DFT-PBEsol gives a 4-atom Ta cluster on bare RuAl(110) (lowest flat-lying form) a shortest Ta-Ta distance within the cluster of 2.53 Å, a shortest distance to a surface Ru atom of 2.32 Å, a net Bader charge on the cluster of 0.91 e, a net Hirshfeld spin moment on the cluster of 0.0 μB and an adhesion energy against the free cluster frozen in this shape (positive if bound) of 19.32 eV.